Simulation summary

| Crystal | Symmetry | Case | Method | Remark | Result |
|---|---|---|---|---|---|
| hexagonal ordered Sn₀.₅Ge₀.₅ | #186 | biaxially strained by +1.2% in the (112̄0) plane | PET-OMAD-S (machine-learned potential) | - | energy difference ΔE with respect to the unstrained lattice 2.286 meV/atom; mean in-plane stress (negative in compression) 1.090 GPa |
| rhombohedral ordered PbSe₀.₅Te₀.₅ | #166 | (0001)-plane biaxial strain: +1%, cell clamped out of plane | GGA-PBE | - | energy difference ΔE with respect to the unstrained lattice 1.747 meV/atom; mean in-plane stress (negative in compression) 0.919 GPa |
| CoPd | Cmmm | +1% uniaxial strain along [001] | EAM (force field) | - | energy difference ΔE with respect to the unstrained lattice 0.356 meV/atom; uniaxial stress (+ tensile, − compressive) 0.881 GPa |
| tetragonal ordered Mg₀.₅Zn₀.₅O | #141 | under uniaxial strain of +0.5% in the [100] direction | PBEsol+D3 | - | energy difference ΔE with respect to the unstrained lattice 0.200 meV/atom; uniaxial stress (+ tensile, − compressive) 1.347 GPa |
| WTiO4 | Cmmm | -2% biaxial strain in the (010) plane | PET-OMat-S (machine-learned potential) | doubtful: it relaxed to a cell whose proportions differ from the given one's by over 8% | energy difference ΔE with respect to the unstrained lattice 14.14 meV/atom; mean in-plane stress (negative in compression) -10.48 GPa |
| tetragonal MnCo | #123 | biaxially strained by -3% in the (110) plane | r²SCAN | doubtful: it includes the strain energy of another functional's geometry | energy difference ΔE with respect to the unstrained lattice 93.36 meV/atom |
| monoclinic ZrTa₃WC₅ | #8 | (010)-plane biaxial strain: +1.5%, cell clamped out of plane | MACE-MPA-0 (machine-learned potential) | - | energy difference ΔE with respect to the unstrained lattice 13.09 meV/atom; mean in-plane stress (negative in compression) 11.86 GPa |
| tetragonal Ba₂InTaO₆ | #123 | biaxially strained by -1.5% in the (110) plane | GGA-PBEsol | - | energy difference ΔE with respect to the unstrained lattice 5.761 meV/atom; mean in-plane stress (negative in compression) -4.471 GPa |
| In3GaAl2Sb6 | Cm | +1.6% biaxial strain in the (100) plane, other dimensions held | GGA-PBEsol | - | energy difference ΔE with respect to the unstrained lattice 5.301 meV/atom; mean in-plane stress (negative in compression) 1.621 GPa |
| baddeleyite-type HfO₂ | - | biaxially strained by -1.5% in the (100) plane | PET-OMat-S (machine-learned potential) | - | energy difference ΔE with respect to the unstrained lattice 6.943 meV/atom; mean in-plane stress (negative in compression) -6.450 GPa |
| Bi2Te2S | R-3m | +3.6% biaxial strain in the (0001) plane, other dimensions held | PBE+D3(BJ) | - | energy difference ΔE with respect to the unstrained lattice 23.31 meV/atom; mean in-plane stress (negative in compression) 3.142 GPa |
| GeSb2SeTe3 | - | sheet, +3.6% uniaxial strain in its plane, at right angles to a shortest lattice vector, other dimensions held | GGA-PBEsol | - | energy difference ΔE with respect to the unstrained lattice 7.433 meV/atom; in-plane uniaxial stress (+ tensile, − compressive) 2.950 N/m |
| InGaPAs | P3m1 | +1.8% shear strain between [1-100] and [11-20] | DFT-LDA | - | energy difference ΔE with respect to the unstrained lattice 0.780 meV/atom; shear stress τ 0.618 GPa |
| 2H-SnS2 | P-3m1 | +0.5% uniaxial strain along [1-100] | r2SCAN+D3(BJ) | - | energy difference ΔE with respect to the unstrained lattice 0.210 meV/atom; uniaxial stress (+ tensile, − compressive) 0.622 GPa |
| alpha-quartz GeO₂ | - | biaxially strained by -1.2% in the (0001) plane | PET-MAD-S 1.6+D3(BJ) (machine-learned potential) | - | energy difference ΔE with respect to the unstrained lattice 0.895 meV/atom; mean in-plane stress (negative in compression) -0.908 GPa |
| monoclinic ordered W₀.₂₅Mo₀.₇₅O₃ | #6 | biaxially strained by -1.2% in the (001) plane | r2SCAN+rVV10 | - | energy difference ΔE with respect to the unstrained lattice 3.101 meV/atom; mean in-plane stress (negative in compression) -3.419 GPa |